Computed values

According to r²SCAN+SOC, Zr4MoPd in P4/mmm (remark: doubtful: it includes the strain energy of another functional's geometry) has a ΔHf of -0.22 eV atom⁻¹. According to MACE-MPA-0 (machine-learned potential), Ti3PtN in Pmmm has a ΔHf of -1.14 eV atom⁻¹. At the PBEsol level, RbAu2PSe4 in I222 shows a ΔHf of -0.32 eV atom⁻¹. At the LDA level, Na2CdZn3AlGaTe8 in P1 shows a ΔHf of -0.48 eV atom⁻¹. At the r2SCAN level, ZnInGaSe4 in I-4 shows a ΔHf of -0.76 eV atom⁻¹. According to PET-OMAD-S+D3(BJ) (machine-learned potential), BeCd3SeTe3 in P3m1 has a ΔHf of -0.27 eV atom⁻¹. At the BLYP level, CdBi2PbO6 in R3 shows a ΔHf of -1.06 eV atom⁻¹. At the MS-PBEl level, ordered Sn0.5Ge2.5C in R3m (remark: doubtful: it includes the strain energy of another functional's geometry) shows a ΔHf of 0.53 eV atom⁻¹. At the r²SCAN+rVV10 level, BaSrIrGa in R3m shows a ΔHf of -0.45 eV atom⁻¹. At the r2SCAN level, CsAgCaH4 in I4mm shows a ΔHf of -0.03 eV atom⁻¹. At the r²SCAN+rVV10 level, BaCuO2 in Cmcm shows a ΔHf of -1.89 eV atom⁻¹. According to r²SCAN+D3(BJ), Cs2Na3LiAsP in Pm has a ΔHf of -0.51 eV atom⁻¹. According to r2SCAN, MoCu3Al2 in P4/mmm has a ΔHf of -0.08 eV atom⁻¹. According to r2SCAN, Tl2PbI4 in C2/m has a ΔHf of -0.88 eV atom⁻¹. At the LDA level, MgLiCuZn in F-43m shows a ΔHf of -0.06 eV atom⁻¹. At the LAK level, KSrPdAg in Amm2 (remark: doubtful: it includes the strain energy of another functional's geometry) shows a ΔHf of -0.22 eV atom⁻¹.